First-principles data

compound & symmetry & theory & remark & result \\
\hline
Ga$_2$AlS$_3$ & Cm & r2SCAN & - & hole mass (harmonic mean over directions) 0.997 m_e \\
ScYLa$_2$O$_6$ & R3 & mTASK & - & hole mass (harmonic mean over directions) 1.504 m_e \\
Mg$_2$CaS$_3$ & Immm & PBEsol & - & hole mass (harmonic mean over directions) 0.532 m_e; shear modulus (Hill average) 46.14 GPa; Young's modulus (Hill average) 113.7 GPa; Poisson's ratio (Hill average) 0.232; longitudinal speed of sound in a polycrystal 7.028 km/s \\
Fe$_2$Sb$_2$SeS & P$\bar{1}$ & r2SCAN & doubtful & hole mass (harmonic mean over directions) 1.527 m_e \\
Bi2InO4F & C2/m & r2SCAN & - & hole mass (harmonic mean over directions) 1.449 m_e \\
SSe₁₀TeZr₆ & P1 & r2SCAN+rVV10 & - & hole mass (harmonic mean over directions) 0.359 m_e; energy of mixing from Zr3SSe5 and Zr3TeSe5 in the Cm structure 1.567 meV/atom \\
Ge₂TeSSe₂ & P2₁, No. 4 & r2SCAN+D3(BJ) & - & hole mass (harmonic mean over directions) 0.847 m_e \\
O₈SSeTe₂ & Cm & r2SCAN & - & hole mass (harmonic mean over directions) 3.494 m_e; energy of mixing from TeSeO4 and TeSO4 in the Ima2 structure -0.844 meV/atom \\
Al$_2$ZnSeTe$_3$ & P1 & vdW-DF2 & doubtful & hole mass (harmonic mean over directions) 0.359 m_e \\
Sr2Bi2O2Te3 & C2/m & HSE06 & doubtful & hole mass (harmonic mean over directions) 0.260 m_e \\
CdSiSb$_2$ & I$\bar{4}$2d & GLLB-SC & - & hole mass (harmonic mean over directions) 0.080 m_e \\
Ga$_3$ScY$_2$O$_9$ & P6$_3$ & PBEsol & doubtful & hole mass (harmonic mean over directions) 4.687 m_e \\